DFT results

Q: What does r2SCAN+rVV10 give for a neutral N atom on Si's site in 4H-SiC(11$\bar{2}$0):H (periodic surface cell, 1.07 nm²)?
A: The d̄(N–host), top layer, without the site's H is 1.53 Å.